DFT results

formula & space group & case & method & remark & result \\
\hline
TiPtCu4 & F-43m, No. 216 & - & PET-OMat-S (machine-learned potential) & - & lowest zone-center optical phonon frequency (negative if imaginary) 73.48 cm^-1 \\
RbLiPtF6 & P312 & - & r2SCAN & - & static dielectric constant ε_0 4.6 \\
Mg3CdHg2S6 & C2/m, No. 12 & - & PBEsol & - & cell length a 6.817 Å; b 11.80 Å; unit-cell edge length c 7.466 Å; volumetric mass density 4.518 g/cm^3; average nearest-neighbor distance 2.375 Å; lattice angle β of the conventional cell 107.6 degrees \\
ordered Zr0.5Ti2.5O & Imm2, No. 44 & - & SevenNet-l3i5 (machine-learned potential) & doubtful: the cells may differ in a second way, such as a distortion that only some of them made, so their differences needn't come from the stated change & enthalpy of formation -1.35 eV atom⁻¹ \\
ScAuZn2 & I4/mmm & on the lattice of ScIrZn2 & r2SCAN & - & average DOS within approximately ±0.2 eV of the Fermi level 0.426 states/eV per atom; average electron speed at the Fermi level 4.883 10⁵ m/s; intraband plasma frequency ω_p (isotropic average) 4.638 eV; in-plane Drude plasma frequency 4.561 eV; ħω_p,c 4.790 eV; direction-averaged ρλ 13.84 10⁻¹⁶ Ω m² \\
Ta2WRh & Fm-3m & - & RPA@r²SCAN & - & enthalpy of formation -0.24 eV atom⁻¹ \\
Na4PdPtSe4 & Cm, No. 8 & - & GAM & doubtful: it includes the strain energy of another functional's geometry & enthalpy of formation -0.62 eV atom⁻¹ \\
CaSc2SnO6 & R3, No. 146 & - & r2SCAN & - & V/N 12.4 Å3/atom \\